Computed values

compound & case & theory & remark & relaxation volume in charge state 0 [Å³] & slope of the defect formation energy versus biaxial strain in the (001) plane (tensile positive) for charge state 0 [meV/%] & slope of defect formation energy vs. axial tensile strain, uniaxial stress in the [100] direction, q = 0 [meV/%] \\
\hline
4H-SiC & Ti incorporated on the Si sublattice, in its lowest form at each charge & DD-r2SCAN & not checked against measurements & 5.2 & -171 & -68 \\